According to r2SCAN+rVV10//rev-vdW-DF2, an adsorbed layer of CN on Si-terminated Mo$_{3}$Si(110) (slab area 1.35 × 10⁻¹⁴ cm² per cell) (remark: not checked against measurements; the surface itself rearranges; at best metastable in rev-vdW-DF2) has a ΔE$_{f}$ per adsorbate at θ = 11.8 nm⁻² (ref. CH$_{4}$(g), NH$_{3}$(g), H$_{2}$(g)) of 3.19 eV, a ΔE$_{f}$ per adsorbate at θ = 12.6 nm⁻² (ref. CH$_{4}$(g), NH$_{3}$(g), H$_{2}$(g)) of 3.23 eV and a ΔE$_{f}$ per adsorbate at θ = 14.8 nm⁻² (ref. CH$_{4}$(g), NH$_{3}$(g), H$_{2}$(g)) of 3.51 eV.